{"formula": "WPI", "sg": "P63mc", "case": "sheet, 1 layer", "xc": "DFT (LDA)", "remark": "doubtful: it includes the strain energy of another functional's geometry", "ΔEf [eV/atom]": 0.15}
{"formula": "zincblende GaSb", "xc": "PBE+D3(BJ)", "ΔEf [eV/atom]": -0.12, "experiment": "formation enthalpy -41.86 kJ/mol (298 K)"}
{"formula": "ordered In0.2Ga0.4Al0.4Sb0.8As0.2", "sg": "Cm, No. 8", "xc": "DFT (PBE)", "ΔEf [eV/atom]": -0.19}
{"formula": "BiSbTe3", "sg": "P2/m, No. 10", "xc": "optB88-vdW", "remark": "doubtful: it includes the strain energy of another functional's geometry", "ΔEf [eV/atom]": -0.16}
{"formula": "ordered Ge0.1Si0.9", "sg": "I-4m2, No. 119", "xc": "DFT (PBEsol)", "ΔEf [eV/atom]": 0.01}
{"formula": "ordered BiSbS0.5Te0.5Se2", "sg": "Pm, No. 6", "xc": "PBE+D3(BJ)", "ΔEf [eV/atom]": -0.32}
{"formula": "ordered Y2Hf0.5Zr1.5O7", "sg": "R-3m, No. 166", "xc": "SevenNet-l3i5 (machine-learned potential)", "ΔEf [eV/atom]": -3.45}
{"formula": "Ru3IrO8", "sg": "P2/m", "xc": "AM05", "remark": "doubtful: it includes the strain energy of another functional's geometry", "ΔEf [eV/atom]": -0.98}